When Bi₂RuFeO₆ (Pmm2) is calculated with PET-OMat-S (machine-learned potential) (remark: doubtful: it relaxed to a cell whose proportions differ from the given one's by over 8%), the wavenumber of the lowest-lying optical phonon at the Brillouin zone centre (negative if imaginary) is -88.15 cm⁻¹.
We ran DFT-PBE on SnZnS2 (P4/mmm) (remark: doubtful) and found that its electronic DOS in a window of about ±0.2 eV centered on the Fermi energy is 0.246 states/eV per atom.
We ran DFT-r2SCAN on CdHgZnTe₃ (Imm2) and found that its lattice constant a is 4.519 Å, its unit cell dimension b is 4.528 Å, its unit cell dimension c is 19.35 Å, its mass per unit volume is 6.384 g/cm3, its ⟨dNN⟩ is 2.752 Å and its shortest Te nearest-neighbour distance is 2.678 Å.
We ran DFT-PBEsol on MnFePdNi (P4mm) and found that its ΔHf is 0.0 eV atom⁻¹.